First-principles data

formula, symmetry, case, functional, remark, result
Ir3PtAl4, "P4/mmm, No. 123", "(110) slab, 10.3 Å slab", HSE06, -, electronic density of states near the Fermi level (within about 0.2 eV) 0.379 states/eV per atom
Sr2PdCuAs2, P-6m2, -, HSE06, -, electronic density of states near the Fermi level (within about 0.2 eV) 0.170 states/eV per atom
D022 niobium trialuminide, -, -, rev-vdW-DF2, -, electronic density of states near the Fermi level (within about 0.2 eV) 0.155 states/eV per atom; mean carrier speed at the Fermi energy 2.913 10⁵ m/s
Ag7Cu2, "P-3m1, No. 164", "(10-11) slab, 9.7 Å slab", r²SCAN, -, electronic density of states near the Fermi level (within about 0.2 eV) 0.262 states/eV per atom
Cu5In, P-62m, "(10-10) surface, 11.9 Å film", HSE06, doubtful, electronic density of states near the Fermi level (within about 0.2 eV) 0.314 states/eV per atom
Ta4VGe3, "I4/mcm, No. 140", "(100) slab, 10.0 Å slab", PBEsol, -, electronic density of states near the Fermi level (within about 0.2 eV) 0.770 states/eV per atom
TaNb2W8, "C2/m, No. 12", "(001) slab, 20.6 Å slab", vdW-DF-cx, -, electronic density of states near the Fermi level (within about 0.2 eV) 0.625 states/eV per atom
Hf6CN2, "P-31m, No. 162", "(11-20) slab, 11.1 Å slab", LDA, -, electronic density of states near the Fermi level (within about 0.2 eV) 0.949 states/eV per atom